{"compound": "sapphire (alumina)", "system": "O-O pair (O_i–O_i), charge +1, spin 1/2, about C1 symmetry, nucleus: Al with 5 O at 1.77 to 2.11 Å, 2.48 Å from the atom with the most spin", "method": "DD-PBE0 on HSE06 geometries", "remark": "the isotropic part lacks core polarization", "²⁷Al isotropic hyperfine coupling constant [MHz]": -1.96, "axial hyperfine coupling constant b of ²⁷Al with A∥ = a + 2b [MHz]": 0.89}
{"compound": "wurtzite AlN", "space_group": "P63mc", "system": "vacancy of N next to interstitial H, charge +1, spin 1/2, about C1 symmetry, nucleus: Al with 1 H at 1.76 Å and 3 N at 1.84 to 1.88 Å, 3.37 Å from the atom with the most spin", "method": "PBEsol on HSE06 geometries", "remark": "this charge is never the stable one; the isotropic part lacks core polarization", "²⁷Al isotropic hyperfine coupling constant [MHz]": 23.4, "axial hyperfine coupling constant b of ²⁷Al with A∥ = a + 2b [MHz]": 2.43}
{"compound": "diamond cubic Si", "space_group": "Fd-3m", "system": "Al on Si's site next to Pt on Si's site, charge 0, spin 1/2, about C1 symmetry, nucleus: Al with 3 Si at 2.43 to 2.45 Å and 1 Pt at 2.44 Å, part of the defect, 3.86 Å from the atom with the most spin", "method": "HSE06", "remark": "the isotropic part lacks core polarization", "²⁷Al isotropic hyperfine coupling constant [MHz]": -15.1, "axial hyperfine coupling constant b of ²⁷Al with A∥ = a + 2b [MHz]": -0.83}
{"compound": "monoclinic hafnium oxide", "system": "Al-F pair (Al_Hf–F_i), charge -1, spin 1/2, about C1 symmetry, nucleus: Al with 5 O at 1.83 to 2.13 Å, part of the defect, 3.58 Å from the atom with the most spin", "method": "r²SCAN on HSE06 geometries", "remark": "this charge is never the stable one; the isotropic part lacks core polarization", "²⁷Al isotropic hyperfine coupling constant [MHz]": -0.18, "axial hyperfine coupling constant b of ²⁷Al with A∥ = a + 2b [MHz]": 0.31}
{"compound": "monoclinic IGZO (InGaZnO4)", "space_group": "P2/m", "system": "Al-N pair (Al_Zn–N_O), Ga and Zn ordered in rows, charge +1, spin 1/2, on the O site with 2 Ga and 2 Zn at a mean 2.03 Å, about Cs symmetry, nucleus: Al with 4 O at 1.79 to 2.22 Å and 1 N at 1.91 Å, part of the defect, 1.91 Å from the atom with the most spin", "method": "r²SCAN on HSE06 geometries", "remark": "the isotropic part lacks core polarization", "²⁷Al isotropic hyperfine coupling constant [MHz]": -34.1, "axial hyperfine coupling constant b of ²⁷Al with A∥ = a + 2b [MHz]": 0.68}
{"compound": "sinoite (disilicon dinitride oxide)", "system": "Al-for-Si substitution (Al_Si), charge +1, spin 1, about C1 symmetry, nucleus: Al with 1 O at 1.67 Å and 3 N at 1.79 to 1.90 Å, part of the defect, 1.88 Å from the atom with the most spin", "method": "HSE06", "remark": "the isotropic part lacks core polarization", "²⁷Al isotropic hyperfine coupling constant [MHz]": -23.5, "axial hyperfine coupling constant b of ²⁷Al with A∥ = a + 2b [MHz]": -0.41}
{"compound": "quartz (silica)", "space_group": "P3221", "system": "Al-B pair (Al_Si–B_Si), charge -1, spin 1/2, about C1 symmetry, nucleus: Al with 4 O at 1.70 to 1.84 Å, part of the defect, 1.84 Å from the atom with the most spin", "method": "HSE06", "remark": "HSE06, which gave the structure, may spread the hole too far; the isotropic part lacks core polarization", "²⁷Al isotropic hyperfine coupling constant [MHz]": -24.3, "axial hyperfine coupling constant b of ²⁷Al with A∥ = a + 2b [MHz]": 1.14}